{"formula": "loss of H from cyclo[CH2CH2CHCHCH](a) to yield CpH(a) + H(a) on NiSi2 (Si-terminated (111) surface)", "xc": "optB88-vdW//rev-vdW-DF2", "remark": "not checked against measurements", "reaction energy at infinite separation of the adsorbed species [eV]": 0.17}
{"formula": "wurtzite-type AlN with indium substituted on 8.33% of the cation sites", "case": "(0001) film at +2% biaxial strain, one quasi-random Al44In4N48 cell", "xc": "r2SCAN+rVV10", "remark": "this method missed its lab check", "ε∞ (E ⊥ c)": 4.45, "ε∞ (E ∥ c)": 4.60}
{"formula": "dissociation of Al(CH3CH(CH2)CH3)2(Me-amd)* into Al(CH3CH(CH2)CH3)2* and Me-amd* on Al/Sc-terminated Al3Sc(111)", "case": "Me-amd: N,N'-dimethylacetamidinate", "xc": "rev-vdW-DF2", "Al–N distance in the transition state, breaking bond [Å]": 2.89, "ν‡ (magnitude of the imaginary frequency, fixed slab) [cm⁻¹]": 72, "net Bader charge of the adsorbate at the transition state [e]": -0.96, "E_ZPE(TS) − E_ZPE(IS) [eV]": -0.04}
{"formula": "Hf_Mo defect in a free-standing 2H-MoS2 monolayer", "xc": "HSE06", "remark": "not checked against measurements", "E^f[D^0] with hcp Hf and bcc Mo as reservoirs [eV]": -0.07}
{"formula": "germanium (100) surface, initially bare with p(2×2) buckled dimers, with 1.6 × 10¹⁴ H atoms/cm² adsorbed", "case": "removal of one surface atom as GeH(g), 1.28 nm² cell", "xc": "r2SCAN+rVV10", "remark": "not checked against measurements; an upper bound", "minimum removal energy over the sites sampled, any ligands coming from the surface [eV]": 5.34}
{"formula": "WCl6 adsorbed on the clean W(110) surface", "case": "coverage 0.88 per nm², reacted: split into WCl4 (on W) and 2 × Cl (on W), 2 W-Cl bonds opened", "xc": "r2SCAN+rVV10", "remark": "this method missed its lab check", "energy change on reactive adsorption of the gas-phase molecule (negative if exothermic) [eV]": -8.74}
{"formula": "a-InGaZnO (In:Ga:Zn = 1:1:2)", "case": "O atom (bonded to 1 In, 1 Ga and 1 Zn at 1.83 to 2.03 Å), defect-free, quenched sample 6", "xc": "HSE06 on r2SCAN geometries", "remark": "such values missed their lab check; a learned potential made the glass", "C_Q(¹⁷O) [MHz]": 5.43}
{"formula": "amorphous InGaZnO4 of low density (5.53 g/cm³)", "case": "hydroxyl's H at interstitial H (charge -1; with two electrons trapped on metals)", "xc": "HSE06 on r2SCAN geometries", "remark": "such values missed their lab check, which had only other elements; a learned potential made the glass; some sites may ionize in a larger cell; some sites aren't minima in HSE06; most sites include a lasting rearrangement of the glass; most sites are probably less stable than at charge +1", "mean magnitude of the ²H quadrupolar coupling constant C_Q over 32 sites [MHz]": 0.249, "smallest absolute ²H quadrupole coupling constant C_Q among 32 sites [MHz]": 0.148, "largest absolute ²H quadrupole coupling constant C_Q among 32 sites [MHz]": 0.310, "1σ dispersion in the magnitude of C_Q (e²qQ/h) for ²H over 32 sites [MHz]": 0.045, "magnitude of the ²H NQCC C_Q, 5-site average for O–H groups bound through O to 1 Ga and 1 Zn [MHz]": 0.269, "size of the quadrupole coupling C_Q of ²H (mean over the 3 sites where its O is bonded to 2 In) [MHz]": 0.268}
{"formula": "slab model of the orthorhombic Pbcn HfO2 (100) surface (free-standing, 4 cation layers)", "case": "indexed on a 4.9 × 5.7 × 5.2 Å cell, bare", "xc": "r2SCAN on r2SCAN+rVV10 geometries", "remark": "not checked against measurements", "specific surface energy (mean of both faces) [J/m2]": 2.11, "E_rel (reference: bulk monoclinic P21/c) [meV per cation]": 1072.2, "bulk energy difference ΔE, parent phase minus monoclinic (P21/c) phase [meV per cation]": 92.7, "absolute difference in E_vac between the top and bottom surfaces [eV]": 0.00}
{"formula": "pair of neutral Si and Te atoms in vacuum", "case": "lowest electronic state found, relative to the separate atoms", "xc": "scalar-relativistic LDA", "remark": "not checked against measurements", "interaction energy at a separation of 0.6 Å [eV]": 798.7, "interaction energy at a separation of 0.7 Å [eV]": 486.4, "interaction energy at a separation of 0.8 Å [eV]": 296.2, "interaction energy at a separation of 0.9 Å [eV]": 185.4, "interaction energy at a separation of 1 Å [eV]": 120.1, "interaction energy at a separation of 1.1 Å [eV]": 79.71}
{"formula": "gas-phase dissociative electron attachment e⁻ + CH2=CMeCOOMe → CH3C(CH2)CO⁻ + OCH3", "case": "parent molecule: methyl methacrylate", "xc": "B2GP-PLYP-D3(BJ)//ωB97X-D3(BJ)", "remark": "not checked against measurements; a ground state's spin is unsure", "thermochemical threshold at 0 K [eV]": 3.76}
{"formula": "gas-phase reaction Al(tBu)3 + NH3 → Al(tBu)2(NH2) + isobutane", "xc": "CCSD(T)//PBE0-D3(BJ)", "remark": "not checked against measurements", "enthalpy of reaction at 298 K [kJ mol⁻¹]": -130.7}
{"formula": "reaction Ru(cymene)(chd)* → Ru(cyclo[CH2CHCHCHCHCH])(cymene)* + H* on Ru(0001) precovered with 0.6 cymene per nm²", "case": "1.59 nm² cell, chd: 1,3-cyclohexadiene, cymene: p-cymene", "xc": "r2SCAN+rVV10//rev-vdW-DF2", "remark": "the same calculation in rev-vdW-DF2 missed its lab check on clean surfaces' barriers", "barrier height from the adsorbed reactant to the transition state [eV]": 1.02, "ΔEa,app (covered − clean), with gas-phase reference states [eV]": 0.52}
{"formula": "tetragonal GeO2", "sg": "P42/mnm", "case": "glide by [100] on the (001) slip plane, between atomic planes 1.44 Å apart", "xc": "r2SCAN", "remark": "not checked against measurements", "unstable stacking energy, atoms relaxed only perpendicular to the fault plane [mJ/m²]": 5354, "normalized displacement at the GSFE curve maximum, with atoms relaxed only normal to the fault plane": 0.5, "maximum restoring stress, relaxation along the plane normal only [GPa]": 45.59}
{"formula": "a-SiO2 with 4.1 Si-CH3 groups/nm²", "case": "etch step (*O)2Si(CH3)2 + H2O(g) → (*O)Si(CH3)2(OH) + *OH (H2O breaking the Si-O back bond), at the Si that starts bonded to O at 1.64, O at 1.65, C at 1.84 and C at 1.85 Å, whose 1.64 Å bond breaks, 1.45 nm² cell", "xc": "r2SCAN+rVV10", "remark": "one patch of a glass that a learned potential made; one site of one small amorphous model", "Si-O distance at the transition state (a bond that the reaction forms) [Å]": 1.84, "O-H distance at the transition state (a bond that the reaction forms) [Å]": 1.47, "oxygen–hydrogen separation in the transition state for the bond that breaks [Å]": 1.05, "silicon–oxygen separation in the transition state for the bond that breaks [Å]": 2.06, "lower limit of the transition-state imaginary vibrational frequency [cm⁻¹]": 342}
{"formula": "a-InGaZnO (In:Ga:Zn = 3:1:2)", "case": "O vacancy holding two H (charge +1; as two H on metals; the missing O was bonded to 2 In, 1 Ga and 1 Zn; nearest metals In at 2.1 Å, In at 2.1 Å, Ga at 2.3 Å, Zn at 2.8 Å and Ga at 3.3 Å)", "xc": "LAK on r2SCAN geometries", "remark": "not checked against measurements; a learned potential made the glass; this form is never the stable one in HSE06", "standard deviation of the complete electron paramagnetic resonance line shape from hyperfine coupling to indium, gallium and hydrogen nuclei [mT]": 17.2, "root-mean-square width of the entire electron spin resonance spectrum arising from indium, gallium and hydrogen hyperfine interactions (neglecting the nucleus that broadens it most) [mT]": 9.3, "unpaired-spin participation ratio relative to the cell size (about 170 atoms)": 0.041}